Calculated properties

Within r2SCAN+rVV10 shifted to the HSE06 gap, Br<sub>6</sub>Cs<sub>2</sub>NaNp (Fm-3m) is found to have a direct absorption edge (α = 10 μm⁻¹) of 4.85 eV, an optical absorption coefficient for vertical transitions at a wavelength of 589 nm of 0.00 per μm and an ideal solar cell efficiency for a 0.5 μm thick absorber with direct absorption only of 0.1 %.
AgBClF<sub>4</sub> (P4/nmm) was studied in r2SCAN shifted to the HSE06 gap, where its direct absorption edge (α = 10 μm⁻¹) equals 1.53 eV and its ideal solar cell efficiency for a 0.5 μm thick absorber with direct absorption only equals 28.9 %.
Within r2SCAN shifted to the HSE06 gap, sulvanite-type Cu<sub>3</sub>S<sub>4</sub>Ta is found to have a direct absorption edge (α = 10 μm⁻¹) of 3.55 eV, an optical absorption coefficient for vertical transitions at a wavelength of 589 nm of 0.00 per μm and an ideal solar cell efficiency for a 0.5 μm thick absorber with direct absorption only of 1.2 %.
O<sub>3</sub>RhSr<sub>2</sub> (Immm) was studied in r2SCAN shifted to the HSE06 gap, where its direct absorption edge (α = 10 μm⁻¹) equals 1.71 eV and its ideal solar cell efficiency for a 0.5 μm thick absorber with direct absorption only equals 31.7 %.
AmCl<sub>6</sub>Fr<sub>2</sub>K (Fm-3m) was studied in r2SCAN+rVV10 shifted to the HSE06 gap, where its direct absorption edge (α = 10 μm⁻¹) equals 6.47 eV, its optical absorption coefficient for vertical transitions at a wavelength of 589 nm equals 0.00 per μm and its ideal solar cell efficiency for a 0.5 μm thick absorber with direct absorption only equals 0.7 %.
CsMnCl3 (Pm-3m) was studied in r2SCAN+U+rVV10 shifted to the HSE06 gap, where its direct absorption edge (α = 10 μm⁻¹) equals 5.71 eV, its optical absorption coefficient for vertical transitions at a wavelength of 589 nm equals 0.00 per μm and its ideal solar cell efficiency for a 0.5 μm thick absorber with direct absorption only equals 0.0 %.
CaGeIrO5 (C2/c) was studied in r2SCAN shifted to the HSE06 gap, where its direct absorption edge (α = 10 μm⁻¹) equals 1.60 eV and its ideal solar cell efficiency for a 0.5 μm thick absorber with direct absorption only equals 29.2 %.
BaF<sub>6</sub>Sn (Fm-3m) was studied in r2SCAN shifted to the HSE06 gap, where its direct absorption edge (α = 10 μm⁻¹) equals 8.95 eV, its optical absorption coefficient for vertical transitions at a wavelength of 589 nm equals 0.00 per μm and its ideal solar cell efficiency for a 0.5 μm thick absorber with direct absorption only equals 0.0 %.
Cd<sub>2</sub>O<sub>7</sub>Ta<sub>2</sub> (Fd-3m) was studied in r2SCAN shifted to the HSE06 gap, where its direct absorption edge (α = 10 μm⁻¹) equals 4.90 eV, its optical absorption coefficient for vertical transitions at a wavelength of 589 nm equals 0.00 per μm and its ideal solar cell efficiency for a 0.5 μm thick absorber with direct absorption only equals 0.0 %.
elpasolite Cs<sub>2</sub>F<sub>6</sub>NaSm was studied in r2SCAN shifted to the HSE06 gap, where its direct absorption edge (α = 10 μm⁻¹) equals 9.90 eV, its optical absorption coefficient for vertical transitions at a wavelength of 589 nm equals 0.00 per μm and its ideal solar cell efficiency for a 0.5 μm thick absorber with direct absorption only equals 0.0 %.
fluoride garnet F<sub>12</sub>In<sub>2</sub>Li<sub>3</sub>Na<sub>3</sub> was studied in r2SCAN shifted to the HSE06 gap, where its direct absorption edge (α = 10 μm⁻¹) equals 8.28 eV, its optical absorption coefficient for vertical transitions at a wavelength of 589 nm equals 0.00 per μm and its ideal solar cell efficiency for a 0.5 μm thick absorber with direct absorption only equals 0.0 %.
F<sub>8</sub>Mo<sub>2</sub>O (C2/m) was studied in r2SCAN+U+rVV10 shifted to the HSE06 gap, where its direct absorption edge (α = 10 μm⁻¹) equals 1.82 eV and its ideal solar cell efficiency for a 0.5 μm thick absorber with direct absorption only equals 23.8 %.
Within r2SCAN shifted to the HSE06 gap+SOC, IrF3 (Fd-3m) is found to have a direct absorption edge (α = 10 μm⁻¹) of 4.06 eV, an optical absorption coefficient for vertical transitions at a wavelength of 589 nm of 0.00 per μm and an ideal solar cell efficiency for a 0.5 μm thick absorber with direct absorption only of 2.0 %.
Within r2SCAN shifted to the HSE06 gap, BaO<sub>6</sub>SnSrZr (F-43m) is found to have a direct absorption edge (α = 10 μm⁻¹) of 6.63 eV, an optical absorption coefficient for vertical transitions at a wavelength of 589 nm of 0.00 per μm and an ideal solar cell efficiency for a 0.5 μm thick absorber with direct absorption only of 0.0 %.
Within r2SCAN shifted to the HSE06 gap, K2LaReO6 (Fm-3m) is found to have a direct absorption edge (α = 10 μm⁻¹) of 3.84 eV, an optical absorption coefficient for vertical transitions at a wavelength of 589 nm of 0.00 per μm and an ideal solar cell efficiency for a 0.5 μm thick absorber with direct absorption only of 1.3 %.
Within r2SCAN+U shifted to the HSE06 gap, Cr<sub>2</sub>MgO<sub>4</sub> (Fd-3m) is found to have a direct absorption edge (α = 10 μm⁻¹) of 5.36 eV, an optical absorption coefficient for vertical transitions at a wavelength of 589 nm of 0.00 per μm and an ideal solar cell efficiency for a 0.5 μm thick absorber with direct absorption only of 0.0 %.